| Formula | Space group | System | Functional | Remark | Result |
|---|---|---|---|---|---|
| Lu₄S | R3̄m | at the lattice parameters of Sc₄S | GGA-PBEsol | - | electronic DOS in a window of about ±0.2 eV centered on the Fermi energy 0.856 states/eV per atom |
| Al₂SSe₂ | Cc | +1% equibiaxial strain in (010) | r²SCAN | - | atomic volume 24.7 Å³ per atom |
| Ga₅AlP₂Sb₄ | P3m1 | - | GGA-PBEsol | - | formation energy from the elements -0.15 eV per atom |
| ZrRhPdAg | Pmmm | - | HSE | - | calculated band gap 0.00 eV |
| ordered Mg₀.₅Cd₀.₂₅Hg₀.₂₅Te | I4̄ | - | GGA-PBEsol | doubtful | average ε_∞ 7.829; static refractive index n(0) averaged over directions 2.798 |
| Mg2CoSn | P63/mmc | - | DFT-LDA | doubtful: it includes the strain energy of another functional's geometry | formation energy from the elements -0.02 eV per atom |
| CdSn3TeSSe2 | Amm2 | - | HSE | - | electronic DOS in a window of about ±0.2 eV centered on the Fermi energy 0.059 states/eV per atom |
| Bi₃Sb₂Te | P3̄m1 | - | PET-MAD-S 1.6 (machine-learned potential) | - | formation energy from the elements -0.04 eV per atom |
| CaZn3Se3Te | R3m | - | AM05 | - | directional harmonic mean hole mass ⟨1/m_h*⟩⁻¹ 0.266 m0 |
| SiRu₂O₆ | P3̄1m | - | DFT-LDA | doubtful | formation energy from the elements -1.87 eV per atom |
| PdNiSn4 | P4/mmm | at 6 GPa | HSEsol | - | atomic volume 19.6 Å³ per atom |
| AgMnInS3 | P1 | - | PBEsol+DMFT | - | largest persistent d-electron local moment in the paramagnet 4.710 μB; largest unscreened (instantaneous) d-shell local moment 4.742 μB |